BEEF-vdW on rescaled rev-vdW-DF2 geometries run on one Br atom replacing one Si atom 0.4 Å under the Si-terminated (10-12) face of NbSi2, Br moves off-site on relaxation (remark: the same calculation in rev-vdW-DF2 missed its lab check on pure metals) finished: substitution energy ΔE_sub (Br source: HBr gas minus 0.5 H2, Si sink: solid Si) = -1.13 eV, impurity segregation energy, E(this site) − E(same site type 4.1 Å deep) = -4.31 eV
transition-state theory on r²SCAN+rVV10 (no better than guessing on published processes) run on pristine Ru(0001) compared to a-HfO2 with a surface OH density of 6.7 per nm², initial uptake of (cyclopentadienyl)tris(dimethylamido)hafnium after the inhibitor 2,2,6,6-tetramethyl-3,5-heptanedione (enol) (100 Pa; a layer with a one-molecule gap in each cell wherever it stays), precursor supplied at 10 Pa (remark: this method missed its lab check on sticking probabilities; first steps on ideal surfaces, not a film's selectivity; one patch of a glass that a learned potential made; this approach missed its lab check on selectivity; uptake on Ru(0001) is rough) finished: lg of the substrate-to-substrate uptake rate ratio, Ru(0001) divided by HfO2, T = 150 °C = 0.0